DFT (PBEsol) run on TaPdHg₂ (space group No. 123), lattice fixed to that of ZrPdHg₂ finished: calculated E_gap = 0.00 eV
DFT (PBEsol) run on CrAu₅ (space group No. 6) finished: density of states within about 0.4 eV of the Fermi energy = 0.409 states/eV per atom, largest atomic spin magnetic moment = 3.559 μ_B
Stillinger-Weber (force field) run on Cd₅Hg₂STe₆ (space group No. 8), +1.2% biaxial strain parallel to (001) finished: V/N = 32.9 Å³/atom
mBEEF run on NaCuPS₄ (space group No. 82), lattice fixed to that of AgCuPS₄ finished: calculated E_gap = 0.00 eV
PET-MAD-S 1.6 (machine-learned potential) run on Cu₃ZnAl₂ (space group No. 123) finished: bulk modulus B = 119 GPa
rMGGAC run on B20 manganese monogermanide, moments aligned ↑↑↓↓ finished: net magnetic moment μ = 0.00 μ_B/atom [lab value: MnGe (B20, P213): saturation moment per atom = 0.95 μB (in a saturating field, 5 K, approximate; field-induced technical saturation above about 13 T, helimagnet, magnetization curves)]
MACE-MPA-0 (machine-learned potential) run on Fe5PtPdNi (space group Immm) finished: bulk modulus B = 165 GPa
HSE12 run on HgMg₄S₅ (space group No. 82), uniaxial ε_[110] = +4.5%, ε⊥ = 0 finished: calculated E_gap = 3.50 eV